1. monazite-type CaSO4 (P2_1/c, monoclinic): r²SCAN crystal density 3.17 g/cm³, energy above the convex hull of competing phases 14 meV atom⁻¹, cohesive energy of the solid 5.11 eV atom⁻¹ [lab value: CaSO4 (Cmcm): cohesive energy 2887.8 kJ/mol (298 K, enthalpy of atomisation at 298.15 K); CaSO4 (orthorhombic, Cmcm): density 2.96 g/cm³ (298 K)]
2. SrSi2 (P-3m1, trigonal): r²SCAN+rVV10 crystal density 3.43 g/cm³, energy above the convex hull of competing phases 5 meV atom⁻¹, cohesive energy of the solid 4.30 eV atom⁻¹, DOS at E_F 0.18 per eV per atom [lab value: SrSi2 (cubic, P4332): density 3.35 g/cm³]